First-principles data

| compound | space group | experiment | theory | shear modulus μ [GPa] | tensile modulus [GPa] |
|---|---|---|---|---|---|
| cubic CuSn2 | Fm-3m | - | r²SCAN | 13 | 36 |
| calcite-type iron borate | R-3c | shear modulus = 115.1 GPa (trigonal, 298 K, Hill average from measured single-crystal stiffnesses, Brillouin scattering) | r2SCAN+U | 104 | 264 |
| triclinic O32RuS7Te8 | P1 | - | r²SCAN | 16 | 40 |
| Pd6SnBi2 | I4mm | - | r²SCAN | 30 | 82 |
| monoclinic CsFO3U | P21/m | - | r²SCAN | 12 | 32 |
| Cu2CdGeSe3S | Cm | - | r2SCAN+rVV10 | 25 | 68 |
| monoclinic Al2Au6In | C2/c | - | r2SCAN+rVV10 | 24 | 67 |
| cubic distrontium germanide (Sr2Ge) | Fm-3m | - | r²SCAN | 19 | 48 |